{"compound": "InAlO3", "space_group": "Pm-3m", "method": "LDA", "density of electronic states g(E) within roughly 0.2 eV on either side of the Fermi level [states/eV per atom]": 0.248}
{"compound": "TiWRu2", "space_group": "P4/mmm", "system": "biaxially strained by -1.5% in the (001) plane", "method": "PBE", "density of electronic states g(E) within roughly 0.2 eV on either side of the Fermi level [states/eV per atom]": 0.717, "average v_F [10⁵ m/s]": 4.697, "average of the two in-plane principal stresses (tension taken as positive) [GPa]": -5.420}
{"compound": "LiZn", "space_group": "R-3m", "method": "r2SCAN", "density of electronic states g(E) within roughly 0.2 eV on either side of the Fermi level [states/eV per atom]": 0.311}
{"compound": "InSn", "space_group": "Cmme", "system": "biaxially strained by -3% in the (100) plane", "method": "PBEsol", "remark": "doubtful: the k-mesh, or the interpolation on it, may be too coarse", "density of electronic states g(E) within roughly 0.2 eV on either side of the Fermi level [states/eV per atom]": 0.507, "average v_F [10⁵ m/s]": 9.939}
{"compound": "CrNb2CN2", "space_group": "Imm2", "method": "PBEsol", "density of electronic states g(E) within roughly 0.2 eV on either side of the Fermi level [states/eV per atom]": 0.460, "spin polarisation in the vicinity of the Fermi level [%]": 13.03, "maximum atom-resolved spin moment [μ_B]": 1.904}
{"compound": "Ba2NbPbO6", "space_group": "P4/mmm", "system": "pressure: 2.5 GPa", "method": "LDA", "density of electronic states g(E) within roughly 0.2 eV on either side of the Fermi level [states/eV per atom]": 0.082}
{"compound": "Mg5In", "space_group": "P-62m", "system": "biaxially strained by +2.4% in the (0001) plane", "method": "revPBE+D3(BJ)+SOC", "remark": "doubtful", "density of electronic states g(E) within roughly 0.2 eV on either side of the Fermi level [states/eV per atom]": 0.424}
{"compound": "ZrHfN2", "space_group": "P4/mmm", "method": "PW91", "density of electronic states g(E) within roughly 0.2 eV on either side of the Fermi level [states/eV per atom]": 0.308, "average v_F [10⁵ m/s]": 10.10}